DFT results

1. F₂OTi (Cmmm, #65), same cell size and shape as NbOF₂: MACE-MPA-0 (machine-learned potential) bulk modulus 58 GPa
2. AlAsInSb (P3m1, #156): GGA-PBEsol bulk modulus 54 GPa
3. CsO₄RbW (I4̄, #82): HSE bulk modulus 15 GPa
4. FeNb₆Rh (Pm3̄, #200): GGA-PBEsol bulk modulus 217 GPa
5. BrLaNiO₆ (P312, #149): HISS (remark: not the ground state) bulk modulus 150 GPa
6. BaHfP2 (R-3m): PET-OMat-S (machine-learned potential) bulk modulus 74 GPa
7. InIr₇ (Fm3̄m, #225): r²SCAN bulk modulus 327 GPa
8. Ni₃Zn (I4/mmm, #139): GGA-PBEsol bulk modulus 200 GPa